Calculated properties

* amorphous HfO₂ surface bearing 6.7 OH groups per nm², reaction O-[C3H9Si]* + Hf(NO3)4 → O-Hf(NO3)3* + [C3H9Si]NO3 at a full inhibitor layer of (dimethylamino)trimethylsilane (bound by SiMe3(NMe2) + H* → SiC3H9* + C2H7N; 2.5 per nm²), less one molecule per cell,, 1.19 nm² slab cell, gas phase at 10 Pa: transition-state theory on rev-vdW-DF2//r²SCAN+rVV10 (remark: not checked against measurements; one patch of a glass that a learned potential made; with estimated vibrations) log10 of the first-order rate constant for reaction of the adsorbed species, in s⁻¹, at 250 °C -5.2
* clean (110) surface of tungsten, reaction [C4H9S]* + HfCp(NMe2)3 → NMe2* + [C4H9S]Hf(C5H5)(NMe2)2 (HfCp(NMe2)3 = (cyclopentadienyl)tris(dimethylamido)hafnium) at a full inhibitor layer of butanethiol (bound by BuSH → C4H9S* + ½ H2; 6.1 per nm²), 1.48 nm² slab cell, gas phase at 10 Pa: transition-state theory on optB88-vdW//r²SCAN+rVV10 (remark: not checked against measurements; an inhibitor lifts off the surface, over an unknown barrier; from a constrained structure, not a true saddle; the final products' energy is unknown; with estimated vibrations) log10(net TOF / s⁻¹) at 150 °C, without competing reactions -99.8, log10(net TOF / s⁻¹) at 250 °C, without competing reactions -82.1, log10(net TOF / s⁻¹) at 350 °C, without competing reactions -70.1